Computed values

HSE06 predicts that Zr incorporated on the Al sublattice neighboring B incorporated on the Al sublattice in 2H-AlN (charge 0, spin 1/2, about C1 symmetry, nucleus: Al with 4 N at 1.85 to 1.90 Å, 3.25 Å from the atom with the most spin) has a ²⁷Al nuclear quadrupole coupling constant (NQCC) of 2.07 MHz, a quadrupole asymmetry parameter of 0.68, a N↑ − N↓ in the atom's Voronoi cell of 0.009 electrons, a spin-up minus spin-down s occupation in the atom's PAW sphere of 0.003 electrons and a p contribution to the site's PAW-sphere spin magnetisation of 0.004 electrons.
PBEsol on HSE06 geometries gives Si on Al's site next to Zr on Al's site in α-Al2O3 (space group R-3c) (charge -1, spin 1/2, about C1 symmetry, nucleus: Al with 6 O at 1.73 to 2.03 Å, 2.89 Å from the atom with the most spin) (remark: this charge is never the stable one) a ²⁷Al nuclear quadrupole coupling constant (NQCC) of -10.3 MHz and a N↑ − N↓ in the atom's Voronoi cell of 0.007 electrons.